At the r²SCAN level, Ba1 Ca1 O5 Pd2 (P21) shows a magnetization M of 0.0 μB/atom.

At the r²SCAN level, Al4Ge3 (Imm2) shows a magnetization M of 0.0 μB/atom.

At the r2SCAN+rVV10 level, Ta2Te5 (Pmm2) shows a magnetization M of 0.0 μB/atom.

According to r²SCAN, Ir2OsO6 (P42/mnm) has a magnetization M of 0.0 μB/atom.

At the r²SCAN level, Ga2 Nb1 O5 (P-1) (remark: the magnetic order is undecided) shows a magnetization M of 0.0 μB/atom.

At the r²SCAN level, Mn3PdP4 (P21/m) shows a magnetization M of 0.0 μB/atom.

At the r²SCAN level, Bi3 Ca1 Mg5 (P312) shows a magnetization M of 0.0 μB/atom.

According to r2SCAN+U, Fe1 O6 Ru1 Sr2 (C2/m) has a magnetization M of 0.0 μB/atom.